| Formula | Space group | Case | Theory | Remark | Result |
|---|---|---|---|---|---|
| cubic CdZn₃S₄ | P4̄3m, #215 | Zn vacancy defect | r2SCAN with HSE06 band edges | - | zero phonon line (electron capture at charge -1) 1.72 eV; relaxation energy (electron capture at charge -1) 0.45 eV; mean phonon energy (electron capture at charge -1) 23 meV; lower bound on the Huang Rhys factor (electron capture at charge -1) 19.9; classical barrier to nonradiative capture (electron capture at charge -1) 0.91 eV; emission peak if radiative (electron capture at charge -1) 1.28 eV |
| Cs2ZrF6 | P-3m1 | interstitial F | r2SCAN with HSE06 band edges | - | zero phonon line (electron capture at charge 0) 5.03 eV; relaxation energy (electron capture at charge 0) 2.38 eV; mean phonon energy (electron capture at charge 0) 60 meV; lower bound on the Huang Rhys factor (electron capture at charge 0) 39.8; classical barrier to nonradiative capture (electron capture at charge 0) 0.73 eV; emission peak if radiative (electron capture at charge 0) 2.64 eV |
| ferroelectric LiTaO3 | R3c | Ti on Li's site | r2SCAN with HSE06 band edges | - | zero phonon line (hole capture at charge +2) 3.91 eV; relaxation energy (hole capture at charge +2) 1.10 eV; mean phonon energy (hole capture at charge +2) 75 meV; lower bound on the Huang Rhys factor (hole capture at charge +2) 14.6; classical barrier to nonradiative capture (hole capture at charge +2) 1.81 eV; emission peak if radiative (hole capture at charge +2) 2.82 eV |
| pirquitasite (Ag₂ZnSnS₄) | I4̄, #82 | Sn vacancy defect | r2SCAN with HSE06 band edges | - | zero phonon line (hole capture at charge +1) 0.90 eV; relaxation energy (hole capture at charge +1) 0.67 eV |
| rhombohedral Mg₂SeS | R3̄m, #166 | Al substitutional on Mg | r2SCAN with HSE06 band edges | - | zero phonon line (hole capture at charge 0) 2.66 eV; relaxation energy (hole capture at charge 0) 0.60 eV; mean phonon energy (hole capture at charge 0) 30 meV; lower bound on the Huang Rhys factor (hole capture at charge 0) 20.2; classical barrier to nonradiative capture (hole capture at charge 0) 1.76 eV; emission peak if radiative (hole capture at charge 0) 2.06 eV |
| chalcopyrite BeSnP₂ | - | Pr substitutional on Sn | r2SCAN with HSE06 band edges | further charges may be stable | zero phonon line (electron capture at charge 0) 1.34 eV; relaxation energy (electron capture at charge 0) 0.31 eV; mean phonon energy (electron capture at charge 0) 29 meV; lower bound on the Huang Rhys factor (electron capture at charge 0) 10.8; classical barrier to nonradiative capture (electron capture at charge 0) 0.85 eV; emission peak if radiative (electron capture at charge 0) 1.03 eV |
| monoclinic Rb₃Tl₂I₅ | C2/m, #12 | H in an interstitial position | r2SCAN+rVV10 with HSE06 band edges | - | zero phonon line (electron capture at charge 0) 2.01 eV; relaxation energy (electron capture at charge 0) 0.99 eV; mean phonon energy (electron capture at charge 0) 39 meV; classical barrier to nonradiative capture (electron capture at charge 0) 0.26 eV; emission peak if radiative (electron capture at charge 0) 1.02 eV; emission width at 300 K (electron capture at charge 0) 0.58 eV |
| monoclinic RbZn(HSeO₃)₂Cl | P2/c, #13 | N substitutional on O, 4g site at (0.25, 0.45, 0.12) | r2SCAN with HSE06 band edges | - | zero phonon line (electron capture at charge 0) 4.27 eV; relaxation energy (electron capture at charge 0) 1.25 eV; mean phonon energy (electron capture at charge 0) 102 meV; classical barrier to nonradiative capture (electron capture at charge 0) 1.83 eV; emission peak if radiative (electron capture at charge 0) 3.02 eV; emission width at 300 K (electron capture at charge 0) 0.86 eV |